First-principles data

We ran r2SCAN on H-decorated asymmetric Σ75 (3 -4 0)/(2 -11 10) GB (52.2°) in fcc Cu (lowest-lying configuration found, 8.34 solute atoms nm⁻²) (remark: a lower structure may exist) and found that its smallest distance between an hydrogen atom and any copper atom is 1.67 Å, its mean Bader charge Q_B per H impurity atom is -0.30 e and its avg. Voronoi volume (H solutes) is 7.8 Å^3.